DFT results

bare Ru(0001) slab, reaction MoCl5 → MoCl4* + Cl*, 1.01 nm² cell by optB88-vdW//r²SCAN+rVV10 (remark: not checked against measurements) → energy of the adsorbed products relative to the separated reactants, with surface annealing -5.75 eV
C–H bond scission in C5H6* to give C5H5* and H* on Mo(110) by r²SCAN+rVV10//rev-vdW-DF2 (remark: not checked against measurements) → ΔE of reaction with adsorbates at infinite separation -0.73 eV
decomposition of adsorbed CHCH(C)O to adsorbed CHCHO and adsorbed atomic carbon on the Ir(211) surface by r²SCAN+rVV10//rev-vdW-DF2 (remark: not checked against measurements) → ΔE of reaction with adsorbates at infinite separation -0.69 eV
amorphous SiO2 with a methylated surface, used as a model of SiOCH, having 2.8 Si-CH3 and 1.4 OH per square nanometer, reaction PhSH → SPh* + H* (by S-H scission, opening one of the surface's Si-O bonds; PhSH = benzenethiol), 1.45 nm² cell by ωB97M-V//r²SCAN+rVV10 (remark: not checked against measurements; one patch of a glass that a learned potential made; the slab may have a lower form) → E(adsorbed products) − E(separated reactants) -1.25 eV
CO2* dissociation to CO* + O* on O/Rh(111) with an initial coverage of 6.0 O atoms/nm², 1.01 nm² cell by RPBE//rev-vdW-DF2 (remark: not checked against measurements) → ΔE of reaction with adsorbates at infinite separation 0.36 eV
amorphous TiO2 with 4.1 OH per nm², reaction OH* + aniline → NHPh* + H2O, 1.46 nm² cell by ωB97M-V//r²SCAN+rVV10 (remark: not checked against measurements; one patch of a glass that a learned potential made) → E(adsorbed products) − E(separated reactants) -0.79 eV, overall reaction energy, separated reactants to separated products 0.05 eV, ΔE_des (gaseous product) 0.84 eV
a-Si3N4 slab terminated by NH2 (4.3 nm⁻²) and NH (4.3 nm⁻²), reaction [CHO2]* + Ru(tmm)(CO)3 → [CHO2]Ru(tmm)(CO)2* + CO (Ru(tmm)(CO)3 = tricarbonyl(trimethylenemethane)ruthenium) at a full inhibitor layer of HCOOH (bound by HCOOH + NH2* → CHO2* + NH3; 4.3 per nm²), 1.16 nm² cell by optB88-vdW//r²SCAN+rVV10 (remark: not checked against measurements; its edge-sharing tetrahedra may be unusually reactive; one patch of a glass that a learned potential made; the slab has a lower form) → E(adsorbed products) − E(separated reactants) 0.46 eV, overall reaction energy, separated reactants to separated products 0.76 eV